Computed values

hydroxylated monoclinic HfO2(-111) surface carrying 2.3 terminal and 2.3 bridging OH per nm², modified by Cl substitution of OH at 3.1 per nm², recoil ejection of Hf from the surface, kick along the outward normal to the Hf atom, which has 5 Hf-O and 2 Hf-Cl bonds to the surface and lies 1.83 Å below the highest atom, 1.31 nm² cell at 0 K, one trajectory after a recoil of 20.13 eV, the departing fragment being the kicked atoms with any ligands that hung on them, less any that have broken away | r2SCAN molecular dynamics | decelerating force on the departing fragment at 11.8 fs 6.66 eV/Å | decelerating force on the departing fragment at 23.8 fs 8.14 eV/Å | decelerating force on the departing fragment at 37.3 fs 7.12 eV/Å | decelerating force on the departing fragment at 53.8 fs 7.10 eV/Å | decelerating force on the departing fragment at 74.8 fs 5.96 eV/Å | decelerating force on the departing fragment at 104.8 fs 5.87 eV/Å